Calculated properties

compound, case, method, remark, result
WS₂ in the monolayer limit, "one impact of a neutral 25 eV Ar atom, incident along the normal, on a line that passes 0.49 Å from S at the top and 1.42 Å from W 1.6 Å below the top, slab at 0 K", r2SCAN molecular dynamics, "not checked against measurements; one trajectory, not a mean", residual broken-bond count in the slab 0.00
restructured a-Si₃N₄ with NH₂ and NH, "one impact of a neutral 25 eV He atom, incident along the normal, aimed at a point 0.1 Å from the highest Si atom, on a line that passes 0.60 Å from H 0.7 Å above the top and 0.66 Å from N at the top, slab at 0 K", r2SCAN molecular dynamics, "not checked against measurements; a longer run might end differently; one trajectory, not a mean; a learned potential made the glass", residual broken-bond count in the slab 0.00
F-terminated Si(100)-(2×1) (one F per dimer atom), "one impact of a neutral 50 eV Ar atom, incident at 75° from the normal, on a line that passes 0.63 Å from F 1.5 Å above the top and 1.83 Å from F 1.5 Å above the top, slab at 0 K", r2SCAN molecular dynamics, "not checked against measurements; an atom too slow to escape was removed all the same; one trajectory, not a mean", "broken-bond count in the slab among the atoms that remain, after relaxation 2; count of newly formed bonds among the remaining slab atoms after relaxation 2"
"hydroxylated (1̄11) surface of monoclinic HfO₂, with 2.3 terminal and 2.3 bridging OH per nm², after 3.1 OH per nm² have been exchanged for Cl", "one impact of a neutral 25 eV Ar atom, incident along the normal, on a line that passes 0.33 Å from Hf 1.4 Å below the top and 1.66 Å from O 0.9 Å below the top, slab at 0 K", r2SCAN molecular dynamics, "not checked against measurements; one trajectory, not a mean", residual broken-bond count in the slab 0.00
pristine Mo(110), "one impact of a neutral 25 eV He atom, incident along the normal, aimed at a point 0.1 Å from the highest Mo atom, on a line that passes 0.10 Å from Mo at the top and 1.47 Å from Mo 2.1 Å below the top, slab at 0 K", r2SCAN molecular dynamics, "not checked against measurements; one trajectory, not a mean", residual broken-bond count in the slab 0.00